Simulation summary

Crystal & Space group & Theory & Result \\
\hline
lithium thallium niobium sulfide (Li$_2$TlNbS$_4$) & I$\bar{4}$2m & r2SCAN & nearest neighbours (Nb–S) 2.28 Å; nearest neighbours (Li–S) 2.55 Å; nearest neighbours (Tl–S) 3.18 Å \\
sodium protactinium uranium nitride (Na$_3$PaU$_2$N$_6$) & C2/m & r2SCAN & volume 15.2 Å³ per atom \\
Sr2AlGe2 & C2/m & r2SCAN & colour CIELAB (L*) 71; colour CIELAB (a*) 0.00; colour CIELAB (b*) -1; colour CIELAB (C*) 1 \\
Cs$_3$(HPO$_4$)(H$_2$PO$_4$) & Cm & r2SCAN & distance to the next valence band 0.29 eV \\
Pd$_3$Bi$_2$ intermetallic & Ibam & r2SCAN & mean Bader charge (Pd) -0.32 e; mean Bader charge (Bi) 0.48 e \\
NbNi$_3$Pt$_4$ intermetallic & I4/mmm & r2SCAN & states at the Fermi level per eV per atom of its element (Nb 4d) 0.36; states at the Fermi level per eV per atom of its element (Ni 3d) 1.04; states at the Fermi level per eV per atom of its element (Pt 5d) 0.39 \\
V2ZnAl & P4/mmm & r2SCAN & states at the Fermi level per eV per atom of its element (V 3d) 0.50; states at the Fermi level per eV per atom of its element (Zn 3d) 0.007; states at the Fermi level per eV per atom of its element (Al 3p) 0.088 \\
C$_5$H$_9$GdN$_2$O$_8$ & C222$_1$ & r2SCAN+rVV10 & energy above hull 129 meV/atom; cohesive energy 4.93 eV/atom; density 2.43 g/cm³ \\
Ca$_3$Pd$_7$Ga$_2$ intermetallic & R$\bar{3}$m & r2SCAN & mean Bader basin volume (Ca) 14.1 Å³; mean Bader basin volume (Pd) 21.6 Å³; mean Bader basin volume (Ga) 13.8 Å³ \\
Sc$_3$MnRh$_4$ intermetallic & R$\bar{3}$m & r2SCAN & states at the Fermi level 0.24 per eV per atom \\
Hf$_2$Rh$_2$Al intermetallic & Immm & r2SCAN & unscreened plasma energy of free electrons 4.48 eV; least unscreened plasma energy over polarisations 2.95 eV; lowest plasmon 15.24 eV; plasmonic quality −ε1/ε2 at 633 nm 0.17; sunlight absorbed by an opaque piece 43 %; daylight through a 10 nm film 34 % \\
potassium sodium cadmium chloride (K$_3$Na$_3$CdCl$_8$) & R$\bar{3}$m & r2SCAN+rVV10 & mean Bader basin volume (K) 20.8 Å³; mean Bader basin volume (Na) 9.3 Å³; mean Bader basin volume (Cd) 16.0 Å³; mean Bader basin volume (Cl) 34.8 Å³ \\
Mg$_2$In$_6$Ga intermetallic & C2/m & r2SCAN & unscreened plasma energy of free electrons 7.41 eV; least unscreened plasma energy over polarisations 7.00 eV; lowest plasmon 11.47 eV; plasmonic quality −ε1/ε2 at 633 nm 1.8; sunlight absorbed by an opaque piece 13 %; daylight through a 10 nm film 14 % \\
ScRhIrZn intermetallic & Pmmm & r2SCAN & bulk modulus 184 GPa \\
YCo$_2$Al$_5$ intermetallic & Immm & r2SCAN & electrons per atom (filled shells, Y 4d) 2.0; band centre from the Fermi level (filled shells, Y 4d) -2.21 eV; electrons per atom (filled shells, Co 3d) 8.1; band centre from the Fermi level (filled shells, Co 3d) -1.59 eV; electrons per atom (filled shells, Al 3p) 2.2; band centre from the Fermi level (filled shells, Al 3p) -3.52 eV \\
CaPd$_4$In$_3$ intermetallic & P4/mmm & r2SCAN & unscreened plasma energy of free electrons 6.72 eV; least unscreened plasma energy over polarisations 6.45 eV; lowest plasmon 11.34 eV; plasmonic quality −ε1/ε2 at 633 nm 0.30; sunlight absorbed by an opaque piece 33 %; daylight through a 10 nm film 39 % \\
KGdMnS3 & Cmcm & r2SCAN+rVV10 & band centre from the valence band top (filled shells, Mn 3d) -2.45 eV; electrons per atom (filled shells, S 3p) 4.9; band centre from the valence band top (filled shells, S 3p) -2.30 eV \\
Pt$_5$Cu$_6$Zn intermetallic & Immm & r2SCAN & mean Bader basin volume (Pt) 17.2 Å³; mean Bader basin volume (Cu) 10.5 Å³; mean Bader basin volume (Zn) 10.9 Å³ \\
yttrium tin fluoride (YSnF$_7$) & P2$_1$ & r2SCAN & nearest neighbours (Sn–F) 1.96 Å; nearest neighbours (Y–F) 2.16 Å \\
barium iridium niobium oxide (Ba$_4$Ir$_3$NbO$_{12}$) & R$\bar{3}$m & r2SCAN & shear modulus 55.4 GPa; Young's modulus 148 GPa; Poisson ratio 0.33; density 8.48 g/cm³; hydrostatic bulk modulus 145 GPa; universal anisotropy index 0.55 \\
Sr2ScNi3As4 & P-4m2 & r2SCAN & resistivity times mean free path along worst axis 137 ×10⁻¹⁶ Ω m² \\
C$_{13}$H$_{17}$N$_3$O & Cc & r2SCAN+rVV10 & electron mass (along c) 0.86 m_e; electron mass (normal to the bc plane) 10 m_e; electron mass (along b) 22 m_e \\
lithium copper nickel oxide (Li$_4$CuNi$_3$O$_8$) & C2/m & r2SCAN+U & energy above hull 37 meV/atom; density 4.81 g/cm³ \\
tantalum cobalt boride (Ta$_2$CoB$_2$) & P4/mbm & r2SCAN & resistivity times mean free path along worst axis 23.8 ×10⁻¹⁶ Ω m² \\